{"formula": "low-density non-crystalline InGaZnO4 (mass density 5.53 g/cm³)", "case": "In atom (bonded to 5 O; 3.37 Å from the defect) at an O vacancy holding one H (charge +1; as H on metal; the missing O was bonded to 1 In and 2 Ga; nearest metals Ga at 1.8 Å, Ga at 1.8 Å, In at 2.2 Å, Zn at 3.4 Å and In at 3.4 Å)", "xc": "HSE06 on r²SCAN geometries", "remark": "such values missed their lab check, which had only other elements; a learned potential made the glass", "¹¹⁵In NMR quadrupolar coupling parameter C_Q [MHz]": 306}
{"formula": "SiF2I_ad → SiFI_ad + F_ad on δ-Ni2Si (100) (Ni-terminated, axes b < a < c)", "xc": "rev-vdW-DF2", "Si–F distance in the transition state, breaking bond [Å]": 2.47, "ν‡ (magnitude of the imaginary frequency, fixed slab) [1/cm]": 88, "net charge on the adsorbate at the saddle point (Bader partitioning) [e]": -0.52, "ZPE(TS) − ZPE(reactant state) [eV]": -0.03}
{"formula": "amorphous In-Ga-Zn-O (In:Ga:Zn = 4:1:1)", "case": "In atom (bonded to 6 O at 2.11 to 2.34 Å), defect-free, quenched sample 1", "xc": "LAK on r²SCAN geometries", "remark": "such values missed their lab check, which had only other elements; a learned potential made the glass; the sign means little, as η is near 1", "¹¹⁵In NMR quadrupolar coupling parameter C_Q [MHz]": 187}
{"formula": "As1 Ga1", "sg": "F-43m, no. 216", "case": "C_Ga at the Ga core of the 90° Shockley partial dislocation, Burgers vector 1/6⟨112⟩, line along ⟨110⟩, glide plane (111), core structure: glide set, with the double-period reconstruction, one defect per 16.0 Å of line", "xc": "DFT-r2SCAN", "remark": "not checked against measurements", "+1/0 charge-state transition energy in the bulk crystal, away from the dislocation, referenced to the bulk valence band edge [eV]": 0.85}
{"formula": "gas-phase dissociative ionization e⁻ + GeH2(NMe3) → GeH2⁺ (as loosely held pieces) + NMe3 + 2 e⁻", "xc": "PBE0-D3(BJ)//ωB97X-D3(BJ)", "remark": "not checked against measurements", "thermochemical onset at 0 K [eV]": 10.01}
{"formula": "non-crystalline In-Zn oxide of metal composition In:Zn = 1:1", "case": "In atom (bonded to 6 O; 2.85 Å from the defect) at interstitial H (charge +1; as a hydroxyl; nearest metals In at 2.6 Å, In at 2.6 Å, In at 2.7 Å, In at 2.8 Å and In at 2.8 Å)", "xc": "LAK on r²SCAN geometries", "remark": "such values missed their lab check, which had only other elements; a learned potential made the glass; includes a lasting rearrangement of the glass", "¹¹⁵In NMR quadrupolar coupling parameter C_Q [MHz]": 287}
{"formula": "bare RuAl(110)", "case": "etch step NF3(g) → F (on 1 Ru) + NF2 (on 1 Ru) (NF3 breaking its N-F bond), 1.00 nm² cell", "xc": "r²SCAN+rVV10", "remark": "r2SCAN+rVV10's magnetism here may be an artefact", "ZPE correction to the adsorption energy before reaction [eV]": -0.03, "ΔZPE of reaction (separated reactants → product) [eV]": -0.03}
{"formula": "amorphous In-Ga-Zn-O (In:Ga:Zn = 4:2:3)", "case": "96 O atoms, defect-free, quenched sample 5", "xc": "DFT-r2SCAN", "remark": "such values missed their lab check; a learned potential made the glass", "average absolute nuclear quadrupole coupling constant C_Q of ¹⁷O across all sites [MHz]": 3.37, "mean absolute ¹⁷O quadrupolar coupling constant C_Q over the 42 sites coordinated by 3 metal atoms [MHz]": 4.58, "mean absolute ¹⁷O quadrupolar coupling constant C_Q over the 53 sites coordinated by 4 metal atoms [MHz]": 2.43}
{"formula": "α-cristobalite SiO2(101) with 4.9 single silanols per nm²", "case": "O atom (in a molecule with no bond to the surface; bonded to C and Si; accepting an H bond from O; one of 3 alike) of intact adsorbed SiPh(OMe)3, coverage 0.61 per nm²", "xc": "PBEsol ΔSCF on r²SCAN+rVV10 geometries", "remark": "its lab check passed, but had no case like this", "BE(O 1s) relative to E_vac of the surface prior to adsorption (single-line experimental calibration) [eV]": 538.65, "EB(O 1s) − EB(substrate O 1s) [eV]": 0.71}
{"formula": "hydroxylated β-Ga2O3(010), with 5.8 terminal OH and 5.8 bridging OH per nm²", "case": "surface O atom (bonded to 2 Ga, and to Hf of the adsorbate; 1.7 Å below the adsorbate-free surface's top heavy atom) beside the adsorbed product of the step O-H* + Hf(NMe2)4 → O-Hf(NMe2)3* + HNMe2, coverage 0.73 per nm²", "xc": "PBEsol ΔSCF on r²SCAN+rVV10 geometries", "remark": "its lab check passed, but had no case like this; the product may have lower forms", "BE(O 1s) relative to E_vac of the surface prior to adsorption (single-line experimental calibration) [eV]": 535.14, "EB(O 1s) − EB(substrate O 1s) [eV]": -0.64}
{"formula": "single Cr atom on free-standing monolayer 1H-MoSe2 with a V_MoSe3 vacancy complex (one Mo and three neighbouring Se, cut from the upper face)", "xc": "rev-vdW-DF2 on r²SCAN+rVV10 geometries", "remark": "the same calculation in r2SCAN+rVV10 missed its lab check", "binding energy at the global-minimum site with respect to the free atom, positive if bound [eV]": 4.45, "energy of the transition state for crossing the sheet, with the free atom as zero [eV]": -3.40, "energy at the global minimum site vs. adatom on the pristine sheet [eV]": -3.31, "transition-state energy for passing through the sheet, relative to an adatom on the pristine sheet [eV]": -2.25}
{"formula": "gold adatom on a single layer of SnO in vacuum, with no substrate", "xc": "DFT-HSE06", "remark": "such sites, shapes and spins missed their lab check", "net spin magnetic moment (q = -1) [μB]": 0.0, "nearest-neighbor distance of the Au atom (to Sn) in the -1 charge state [Å]": 2.69, "Δz of Au above the outermost atomic plane (q = -1) [Å]": 1.67, "QB(Au) at q = -1 [e]": -0.63, "net spin magnetic moment (q = -2) [μB]": 1, "nearest-neighbor distance of the Au atom (to Sn) in the -2 charge state [Å]": 2.73}
{"formula": "bare Mo(110) surface", "case": "O atom (in C10H14CuO4; bonded to C, and to Mo of the surface) of the adsorbed product of the step Cu(acac)2 → Cu(acac)* + acac*, coverage 0.89 per nm²", "xc": "PBEsol ΔSCF on r²SCAN+rVV10 geometries", "remark": "its lab check passed, but had no case like this; the product may have lower forms", "oxygen 1s electron binding energy below the Fermi level after calibration against a single experimental peak [eV]": 530.97}
{"formula": "m-HfO2", "case": "W_Hf", "xc": "DD-RSH-CAM", "closest tungsten–oxygen distance, charge state +2 [Å]": 1.85, "tungsten displacement from the lattice site in the +2 charge state [Å]": 0.04, "closest tungsten–oxygen distance, charge state +1 [Å]": 1.90, "tungsten displacement from the lattice site in the +1 charge state [Å]": 0.05, "closest tungsten–oxygen distance, charge state 0 [Å]": 2.01, "tungsten displacement from the lattice site in the 0 charge state [Å]": 0.05}
{"formula": "amorphous form of HfF4", "case": "ligand transfer F* + Hacac → acac* + HF, which hands acac to a top Hf atom (originally bonded to 6 F), 1.39 nm² cell", "xc": "transition-state theory on rev-vdW-DF2//r²SCAN+rVV10", "remark": "r2SCAN+rVV10 missed its lab check on barriers; a higher saddle may lie on the way; one site of one small amorphous model; the products lie above the transition state", "log10 of the first-order rate constant in s⁻¹ for reaction of the adsorbed reactant at 150 °C": 4.4, "log10 of the first-order rate constant in s⁻¹ for reaction of the adsorbed reactant at 250 °C": 5.9, "log10 of the first-order rate constant in s⁻¹ for reaction of the adsorbed reactant at 350 °C": 6.9}
{"formula": "the gas-phase ion-pair formation e⁻ + InCl3(PH3) → InCl3⁻ + PH3⁺ + e⁻", "xc": "ωB97M-V//ωB97X-D3(BJ)", "remark": "not checked against measurements", "thermochemical onset at 0 K [eV]": 8.09}
{"formula": "CH2NH adsorbed on Al-terminated Al3Ti(110)", "xc": "r²SCAN+rVV10//rev-vdW-DF2", "remark": "the same calculation in rev-vdW-DF2 missed its lab check on binding energies", "ΔG of adsorption at 200 °C and a pressure of 10 Pa, harmonic adsorbate model [eV]": -0.33, "ΔG of adsorption at 300 °C and a pressure of 10 Pa, harmonic adsorbate model [eV]": -0.06, "ΔG of adsorption at 400 °C and a pressure of 10 Pa, harmonic adsorbate model [eV]": 0.21}
{"formula": "fluorinated α-Al2O3(0001), with 15.3 bridging F per nm²", "case": "etch step *AlF3 + HCl(g) → *AlF3-Cl + H (on 1 O) (HCl splitting its H-Cl bond), 1.37 nm² cell", "xc": "r²SCAN+rVV10", "remark": "not checked against measurements; a surface atom is also pulled from its site; the reacting atom has left the lattice", "reaction energy referenced to the separated reactants [eV]": 0.51}
{"formula": "substrate-free ZrO2 film 8 cation layers thick, cut parallel to the (-101) plane of the monoclinic P21/c crystal", "case": "with 2 H2O taken up on each face per 35 Å² cell", "xc": "r²SCAN+rVV10", "remark": "not checked against measurements; sensitive to the arrangement of H; the k-mesh can miss a band edge", "ionisation energy I (mean of top and bottom faces) [eV]": 6.61, "electron affinity averaged over both surfaces [eV]": 2.38, "calculated band gap (counting any surface states) [eV]": 4.23}
{"formula": "non-crystalline In-Zn oxide of metal composition In:Zn = 1:5", "case": "Zn atom (bonded to 5 O; 3.23 Å from the defect) at interstitial H (charge +1; as a hydroxyl; nearest metals Zn at 2.4 Å, Zn at 2.4 Å, Zn at 2.4 Å, Zn at 2.5 Å and Zn at 2.5 Å)", "xc": "DFT-r2SCAN", "remark": "such values missed their lab check; a learned potential made the glass", "⁶⁷Zn quadrupolar coupling constant C_Q [MHz]": 17.8, "EFG tensor asymmetry": 0.56}
{"formula": "Lu/Nb co-substituted Pca2₁ ZrO2 (Lu on 6.25% of cation sites, Nb on 6.25% of cation sites)", "case": "stress-free, one quasi-random Zr28Lu2Nb2O64 cell, uniform polarization reversal with oxygen crossing the cation planes, through Pbcm", "xc": "DFT-r2SCAN", "remark": "not checked against measurements", "ΔEsw (switching barrier) [meV per formula unit]": 137.2, "energy of the switched state referenced to the as-built state, dopants staying on the same sites [meV per formula unit]": 0.4, "Ps = ΔP/2 along the c axis [μC cm⁻²]": 67.9}
{"formula": "gas-phase reaction PCl2 → PCl + Cl", "xc": "a collision-limit estimate on ωB97M(2)//PBE0-D3(BJ)", "remark": "not checked against measurements", "common logarithm of an upper bound on the high-pressure-limit rate constant in s⁻¹ at 200 °C": -19.4, "common logarithm of an upper bound on the high-pressure-limit rate constant in s⁻¹ at 300 °C": -13.3, "common logarithm of an upper bound on the high-pressure-limit rate constant in s⁻¹ at 400 °C": -9.0}
{"formula": "amorphous In-Ga-Zn oxide (In:Ga:Zn = 5:1:3)", "case": "O atom (bonded to 2 In and 1 Ga; 2.68 Å from the defect) at an O vacancy holding two H (charge +2; as one H on metal and a hydroxyl; the missing O was bonded to 3 In and 1 Ga; nearest metals Ga at 1.8 Å, In at 2.3 Å, In at 2.3 Å, In at 2.3 Å and In at 3.5 Å)", "xc": "LAK on r²SCAN geometries", "remark": "such values missed their lab check; a learned potential made the glass; the sign means little, as η is near 1", "¹⁷O C_Q [MHz]": 4.04}
{"formula": "isolated slab with 4 metal-atom layers built from bulk P42/nmc Hf0.5Zr0.5O2 in the (110) orientation", "case": "indexed on a 3.6 × 3.6 × 5.2 Å cell, Hf and Zr in alternate planes, with 2 × (O replaced by 2 F) on each face per 26 Å² cell", "xc": "r²SCAN on r²SCAN+rVV10 geometries", "remark": "not checked against measurements; the film left that phase as it relaxed, and what it became depends on the search; the bare film was held to its symmetry", "energy of the exchange reaction between the bare film and HF, evolving H2O, per O replaced by 2 F (negative if exothermic) [eV]": -3.144}